Calculated properties

When the reaction BuSH → SBu* + H* (by S-H scission, opening one of the surface's Si-O bonds; BuSH = butanethiol) on α-cristobalite SiO2(101) with 4.9 Si-H per nm² (1.63 nm² cell, gas at 10 Pa) is calculated with transition-state theory on r2SCAN+rVV10 (remark: this method missed its lab check on sticking probabilities; the product can fall back, so it assumes a further step that takes 1 s; with estimated vibrations), the log10 of the net rate per site in s⁻¹, ignoring competing reactions (150 °C) is -25.7, the log10 of the net rate per site in s⁻¹, ignoring competing reactions (250 °C) is -23.5, the log10 of the net rate per site in s⁻¹, ignoring competing reactions (350 °C) is -21.9 and the log10 of the net rate per site in s⁻¹, ignoring competing reactions (450 °C) is -20.8.

When the reaction butanal → C4H7O* + H* (by C-H scission) on bare Ru(0001) surface (10 Pa gas pressure, 1.01 nm² cell) is calculated with transition-state theory on optB88-vdW//r2SCAN+rVV10 (remark: r2SCAN+rVV10 missed its lab check on sticking probabilities; assumes that the H is carried off), the log10 of the net rate per site in s⁻¹, ignoring competing reactions (150 °C) is 4.5, the log10 of the net rate per site in s⁻¹, ignoring competing reactions (250 °C) is 4.4, the log10 of the net rate per site in s⁻¹, ignoring competing reactions (350 °C) is 4.4 and the log10 of the net rate per site in s⁻¹, ignoring competing reactions (450 °C) is 4.4.

We ran transition-state theory on optB88-vdW//r2SCAN+rVV10 on the reaction N-H* + Si2H6 → N-SiH3* + SiH4 on amorphous Si3N4 with 4.3 NH2 and 4.3 NH per nm² (1.16 nm² cell, gas at 10 Pa) (remark: r2SCAN+rVV10 missed its lab check on sticking probabilities; a lower path may exist; its edge-sharing tetrahedra may be unusually reactive; one patch of a glass that a learned potential made; the slab has a lower form; with estimated vibrations) and found that its log10 of the net rate per site in s⁻¹, ignoring competing reactions (150 °C) is -8.8, its log10 of the net rate per site in s⁻¹, ignoring competing reactions (250 °C) is -6.9, its log10 of the net rate per site in s⁻¹, ignoring competing reactions (350 °C) is -5.6 and its log10 of the net rate per site in s⁻¹, ignoring competing reactions (450 °C) is -4.7.

We ran transition-state theory on rev-vdW-DF2//r2SCAN+rVV10 on the reaction Ru(chd)(CO)3 → Ru(chd)(CO)2* + CO (Ru(chd)(CO)3 = tricarbonyl(1,3-cyclohexadiene)ruthenium) on amorphous Al2O3 with 7.2 OH/nm² (10 Pa gas pressure, 1.11 nm² cell) (remark: this method missed its lab check on sticking probabilities; one patch of a glass that a learned potential made; other bonds change too; the slab has a lower form) and found that its log10 of the net rate per site in s⁻¹, ignoring competing reactions (150 °C) is -10.1, its log10 of the net rate per site in s⁻¹, ignoring competing reactions (250 °C) is -8.4, its log10 of the net rate per site in s⁻¹, ignoring competing reactions (350 °C) is -7.2 and its log10 of the net rate per site in s⁻¹, ignoring competing reactions (450 °C) is -6.3.